DFT results

We ran HSE06 on ZrTiTa$_2$N$_4$ (Pmm2) and found that its density of states within about 0.4 eV of the Fermi level is 0.268 states/eV per atom.

When the (101) facet of AgCu$_4$Zn$_5$ (P4/mmm) (11.2-Å-thick slab) is calculated with r2SCAN, the mean distance to the nearest neighbour is 2.527 Å, the distance between the film's outermost nuclei is 10.16 Å and the shortest distance between two atoms is 2.452 Å.

When Cu-site Sc in stannite Cu$_2$ZnSnSe$_4$ (1 out of 10) is calculated with HSE12, the calculated gap between filled and empty levels is 0.000 eV.

We ran HSE12 on HgZn$_2$Te$_3$ (I-4m2) and found that its calculated band gap is 1.52 eV.

When Mn$_3$CuSn$_2$S$_8$ (R3m) is calculated with PBEsol, the density of states within about 0.4 eV of the Fermi level is 0.536 states/eV per atom, the spin polarisation near the Fermi level is -2.60 % and the largest spin moment on one atom is 1.607 μB.

When UV2O6 (P-31m) is calculated with HSE06 (remark: doubtful), the calculated band gap is 0.00 eV.

When the (001) facet of Nb$_2$VC$_2$ (C2/m) (22.1-Å-thick slab) is calculated with r2SCAN, the surface energy is 2.74 J/m2.

When a neutral Ta antisite on the Ru site (14-fold site) in TaRu$_3$Si$_2$ (P4/mmm) (24-atom supercell, referenced to the pure elements) is calculated with MACE-MPA-0 (machine-learned potential), the formation energy is 1.50 eV.

We ran PBEsol on a (10-10) film of Ti6SnSb2 (about 12 Å thick (on the ordered crystal's own axes), with Zr for the outermost Ti) and found that its mean distance to the nearest neighbour is 2.739 Å, its height between the outermost atoms is 10.99 Å and its distance from a replaced site to the nearest atom of the rest of the film is 2.916 Å.

We ran r2SCAN on the (100) facet of IrIn$_5$ (I4/mcm) (10.6-Å-thick slab) and found that its mean distance to the nearest neighbour is 2.777 Å, its distance between the film's outermost nuclei is 9.639 Å and its shortest distance between two atoms is 2.655 Å.

When the (110) facet of ordered Sr$_{0.75}$Ca$_{0.25}$S (P4/mmm) (5.9-Å-thick slab) is calculated with HSE06, the mean distance to the nearest neighbour is 2.886 Å, the distance between the film's outermost nuclei is 3.031 Å and the shortest distance between two atoms is 2.758 Å.

We ran HSE06 on a neutral vacancy on the vanadium sublattice in SbVO$_4$ (I4$_1$md) (24-atom supercell, referenced to the pure elements) (remark: doubtful: it includes the strain energy of another functional's geometry) and found that its formation energy is 8.66 eV.

When the (110) facet of SrLa$_2$Ag (P4mm) (10.6-Å-thick slab) is calculated with PBEsol, the work function is 2.79 eV.

When a neutral Ge antisite on the Se site (site 1 of 3) in SnGe$_6$Se$_3$Te$_4$ (Cm) (supercell of 56 atoms) is calculated with r2SCAN, the mean outward shift of the defect site's first shell of neighbours is -0.143 Å and the largest shift of a host atom is 0.247 Å.

When the (001) facet of SnGe$_2$ (I4$_1$/amd) (18.0 Å film with H-terminated surfaces) is calculated with mBEEF (remark: doubtful: it includes the strain energy of another functional's geometry), the surface energy relative to the bulk and H2 molecules is 0.393 J/m².

We ran r²SCAN+SOC on Ba2AuP (R3m) and found that its calculated smallest direct gap is 1.075 eV.

When a film with its surfaces parallel to the (010) planes of V$_3$WRu$_2$ (~13 Å slab cut parallel to {110} of the cubic parent structure, with Mn occupying the outermost Ru sites) is calculated with HSE06, the work function is 4.91 eV.

When Sb substituting for Te (site 2 of 2) in Pb2SeTe (Imma) (12.5% Sb) is calculated with vdW-DF2 (remark: doubtful: the moment doesn't fit the electron count, so bands are partly filled on this k-mesh), the net spin moment of the cell is 0.659 μB and the largest spin moment on one atom is 0.113 μB.

We ran r2SCAN on Se-site As in Cd$_6$SSe$_2$Te$_3$ (Pmm2) (1 out of 4) and found that its substitution energy is 1.99 eV.

We ran LDA on La$_4$SnAsS$_2$ (P2/m) and found that its density of states within about 0.4 eV of the Fermi level is 0.334 states/eV per atom.

When a neutral vacancy on the Zn sublattice (next to 4 S) in HgZn$_4$S$_3$Te$_2$ (Cm) (supercell of 30 atoms) is calculated with AM05, the calculated widest gap near the Fermi level is 1.248 eV and the calculated gap between filled and empty levels is 0.000 eV.

When YMn3Al2Ga2O12 (C2/m) is calculated with PBEsol+SOC (remark: not the ground state), the net magnetic moment is 0.60 μB/atom.

When HfNiGe2 (Pmn21) is calculated with PET-OMAD-S (machine-learned potential), the volume is 15.6 Å³/atom.

When Rb$_2$NbI$_6$ (Fm-3m) is calculated with vdW-DF3-opt1, the density of states within about 0.4 eV of the Fermi level is 0.703 states/eV per atom.

We ran PET-OMat-S+D3(BJ) (machine-learned potential) on Ti$_2$PtS$_4$Se$_2$ (Cm) and found that its volume is 19.2 Å³/atom.

When a two-dimensional structure of Ta$_2$Mo$_3$S$_{10}$ (Cm) (2-layer stack) is calculated with HISS, the work function is 6.31 eV.

When the (101) surface of ZrCd (P4/nmm) (8.7 Å film) is calculated with LDA (remark: doubtful: it includes the strain energy of another functional's geometry), the surface energy is 1.60 J/m2.

When Cd substituting for Tl (6-fold site) in Tl2MoO4 (C2) (1 in 8) is calculated with PBEsol, the calculated widest gap near the Fermi level is 1.990 eV and the calculated gap between filled and empty levels is 0.000 eV.

When LiAuP$_2$ (C2/m) is calculated with r2SCAN, the hole mass (harmonic mean over directions) is 0.291 m_e.

When the (100) facet of RuRh$_8$ (I4/mmm) (8.0-Å-thick slab) is calculated with r2SCAN, the work function is 4.37 eV.

When the (11-20) surface of AcGaF6 (R-3m) (7.1 Å film) is calculated with PBEsol, the electron affinity is 3.03 eV.

When SrUO$_4$ (R-3m) is calculated with HISS+SOC (remark: doubtful), the mean electron effective mass is 4.76 m_e.